Calculated properties

| Compound | Symmetry | System | Theory | Remark | Result |
|---|---|---|---|---|---|
| FeZr10Sb5 | C2, No. 5 | - | DFT (PBEsol) | - | length of lattice vector a 12.33 angstrom; b 11.05 angstrom; unit cell dimension c 5.461 angstrom |
| CuPd2CaSrGe3 | P1, No. 1 | - | HSE06 hybrid DFT | - | calculated energy gap 0.00 eV |
| NaCsPH(11-20) slab | P3m1, No. 156 | 5.1 Å slab | HSE06 hybrid DFT | - | electron affinity (EA) 1.27 eV |
| Y4GeBiSe2 | P2/m, No. 10 | substitutional lead impurity at the bismuth site, substituted fraction x = 1/4 | vdW-DF3-opt2 | - | near-Fermi-level density of states (DOS, window half-width ≈ 0.4 eV) 0.270 states/eV per atom |
| ScSrAs | I4/mmm, No. 139 | - | DFT (PBEsol) | - | lowest q = 0 optical phonon frequency ν_opt (minus sign if imaginary) 87.01 cm⁻¹ |
| CoRu2(0001) slab | P-3m1, No. 164 | 12.6 Å slab | MACE-MPA-0 (machine-learned potential) | - | specific surface energy 2.49 J m-2 |
| rock-salt MnN | - | substitutional ruthenium impurity at the manganese site, substituted fraction x = 1/16 | r2SCAN meta-GGA | not the ground state | length of lattice vector a 4.213 angstrom; mean distance between the dopant and its 6 nearest neighbours 2.154 angstrom; ΔV_atom/V_atom 1.183 % |
| NiMgSi(1 0 0) slab | P4/nmm, No. 129 | 5.8 Å slab | WC | - | specific surface energy 1.50 J m-2 |
| Ni2CoSr(11-20) slab | R-3m, No. 166 | 8.0 Å slab | r2SCAN meta-GGA | - | specific surface energy 1.38 J m-2 |
| Au2Pt7(0001) slab | P-31m, No. 162 | 13.7 Å slab | PET-MAD-S 1.6 (machine-learned potential) | - | specific surface energy 1.54 J m-2 |
| SnPb4S2Se3(0 1 0) slab | Cm, No. 8 | 8.5 Å slab | r2SCAN meta-GGA | - | ionization energy 4.55 eV |
| Ga6Al2P3As5 | Pm | neutral As vacancy (site 2 of 5), 32-atom cell | SCAN+rVV10 | doubtful | net magnetic moment of the simulation cell (spin only) 0.481 μB; maximum site-projected spin moment 0.099 μB |